DFT results

Task: estimate the RPBE result for SnGeSi (space group Imma, orthorhombic).
Answer: enthalpy of formation 0.12 eV atom⁻¹

Task: estimate the r2SCAN result for InGaBi2 (space group P4/mmm).
Answer: enthalpy of formation 0.17 eV atom⁻¹

Task: estimate the PBE result for HfTi₄N₅ (space group R3̄m, rhombohedral).
Answer: enthalpy of formation -1.68 eV atom⁻¹

Q: What does PBE give for CoNi₄Si₁₀ (space group C2/m, monoclinic) (remark: doubtful: it includes the strain energy of another functional's geometry)?
A: The enthalpy of formation is -0.38 eV atom⁻¹.

Q: What does PET-OMat-S (machine-learned potential) give for Fe₂Co₂Ni₃ (space group I4mm, tetragonal)?
A: The enthalpy of formation is -0.01 eV atom⁻¹.

Q: What does PBEsol give for MnFe2Ni9 (space group P4/mmm)?
A: The enthalpy of formation is -0.10 eV atom⁻¹.

Q: What does PBE give for W₃Zr₂Si₄ (space group C2/m, monoclinic) (remark: doubtful: it includes the strain energy of another functional's geometry)?
A: The enthalpy of formation is -0.01 eV atom⁻¹.

Task: estimate the RPBE result for WNbMo₂ (space group Imm2, orthorhombic).
Answer: enthalpy of formation -0.08 eV atom⁻¹

Q: What does PBE give for CsCl-type LiPb?
A: The enthalpy of formation is -0.28 eV atom⁻¹.
In experiments on it, the formation enthalpy is -61.2 kJ/mol (β-brass type, 298 K).

Q: What does PBE+U give for SrMn₄O₇ (space group C2/c, monoclinic)?
A: The enthalpy of formation is -2.07 eV atom⁻¹.

Q: What does PET-MAD-S 1.6 (machine-learned potential) give for Ge4Bi3SbTe10 (space group Pm)?
A: The enthalpy of formation is -0.10 eV atom⁻¹.

Q: What does PBEsol give for HfTaCSi (space group R3m)?
A: The enthalpy of formation is -0.63 eV atom⁻¹.